[r2SCAN] Au3Mg2 (I4/mmm), (105)-oriented surface: electron work function = 4.27 eV
[PBEsol] Heusler Zn2AuCu (Fm-3m), (111)-oriented surface: electron work function = 4.49 eV
[r2SCAN+rVV10] Zr3S (Cmcm), (041)-oriented surface: electron work function = 3.72 eV
[r2SCAN] In5AgRh6 (Cmmm), (132)-oriented surface: electron work function = 4.57 eV
[r2SCAN] NiGeP (P2_1/c), (100)-oriented surface, non-spin-polarized: electron work function = 4.54 eV
[r2SCAN+rVV10] MgLi4 (R-3m), (0001)-oriented surface: electron work function = 3.32 eV
[r2SCAN] PtRaSi3 (I4mm), (100)-oriented surface: electron work function = 3.37 eV
[r2SCAN+rVV10] Pb (Fm-3m), (210) surface: electron work function = 3.83 eV [measured: Pb (Fm-3m): work function 4.14 eV (photoelectric)]
[r2SCAN] PtMgSi (Pnma), (101)-oriented surface: electron work function = 3.84 eV
[r2SCAN] La2Rh3Ge (R-3m), (10-11) surface: electron work function = 2.84 eV
[r2SCAN] VNiB (Cmcm), (111) surface, no spin: electron work function = 4.88 eV
[r2SCAN] Ta5Mo (P4/mmm), (102) surface: electron work function = 4.44 eV
[r2SCAN] Ir6NbTi5 (Immm), (323)-oriented surface: electron work function = 4.01 eV
[r2SCAN] CrZr5Sb2 (I4/mcm), (100)-oriented surface: electron work function = 3.98 eV
[r2SCAN] InPt (C2/m), (10-1)-oriented surface: electron work function = 4.56 eV
[r2SCAN+rVV10] La2N (R-3m), (0001)-oriented surface: electron work function = 3.49 eV
[r2SCAN] TiNb7 (I4/mmm), (114) surface: electron work function = 4.57 eV
[r2SCAN] Y4TeS2 (R-3m), (10-14)-oriented surface: electron work function = 2.90 eV
[r2SCAN] MoBa3N3 (P6_3/m), (10-11)-oriented surface: electron work function = 2.11 eV
[r2SCAN] InPtLi2 (F-43m), (210)-oriented surface: electron work function = 3.56 eV
[r2SCAN] Pd6Si (Cmcm), (310)-oriented surface: electron work function = 4.96 eV
[r2SCAN] Zr4Cd2O (C2/m), (31-1) surface: electron work function = 3.77 eV
[r2SCAN] AlCaGe2 (P-3m1), (10-12)-oriented surface: electron work function = 3.77 eV
[LDA] Hf5N2 (C2/c), (100) surface: electron work function = 3.40 eV
[r2SCAN] AgMg4Sr (Cmcm), (100)-oriented surface: electron work function = 3.28 eV
[r2SCAN] FeMnB (Fmmm), (130)-oriented surface: electron work function = 4.26 eV
[r2SCAN+rVV10] TlLa3O (Pm-3m), (110)-oriented surface: electron work function = 2.80 eV
[r2SCAN] ordered Hf0.5Zr0.5Tc (Fm-3m), (331)-oriented surface: electron work function = 4.03 eV
[PBEsol] CrB-type AlHf, (130)-oriented surface: electron work function = 4.22 eV
[r2SCAN] Zn5Nb (Cmmm), (130)-oriented surface: electron work function = 4.34 eV
[r2SCAN] La3SiCl3 (I4132), (110) surface: electron work function = 2.45 eV
[r2SCAN] Y2N (R-3m), (10-17)-oriented surface: electron work function = 3.00 eV